Crystal & Case & Functional & Remark & net reaction energy per atom removed [eV] \\
\hline
α-AlF3(01-12) at its sixfold site & reaction Al* + 3 F* + 2 CO(g) → Al vacancy + AlF3(CO)2(g) at a top Al atom (originally bonded to 6 F), 1.92 nm² cell & r²SCAN+rVV10 & not checked against measurements & 4.59 \\
β-ZrF$_{4}$(100) with one extra ZrF$_{4}$ unit & reaction Zr* + 4 F* + SiBr4(g) → ZrF3Br(g) + SiFBr3(g) at the added Zr atom (originally bonded to 6 F), 1.54 nm² cell & RPBE//r²SCAN+rVV10 & r2SCAN+rVV10 missed its lab check on which materials etch & -0.43 \\
HfF$_{4}$(100) slab with one more HfF$_{4}$ unit & reaction Hf* + 4 F* + 3 HCOOH(g) → HfF(HCOO)3(g) + 3 HF(g) at the added Hf atom (originally bonded to 6 F), 1.52 nm² cell & RPBE//r²SCAN+rVV10 & r2SCAN+rVV10 missed its lab check on which materials etch & 1.06 \\
ScF3(100) at its sixfold site & reaction Sc* + 3 F* + 2 pyridine(g) → Sc vacancy + ScF3(py)2(g) (py = pyridine) at a top Sc atom (originally bonded to 6 F), 1.62 nm² cell & ωB97M-V//r²SCAN+rVV10 & not checked against measurements; includes a rearrangement of the surface; the vacancy's form may be peculiar to r2SCAN+rVV10 & 1.91 \\